First-principles data

formula, symmetry, case, method, result
vanadium(IV) oxide(M1), -, -, DFT-PBEsol, width W of the frontier d bands 2.64 eV; strongest hopping in the frontier d bands 0.293 eV; dimensions in which the strong hoppings join the ions 3; spread of the frontier d orbitals' levels 0.67 eV
Mn2Fe3F15, C2, element: Mn, r2SCAN+U (U by linear response), "band gap by r2SCAN+U, with its own U and no V 2.58 eV"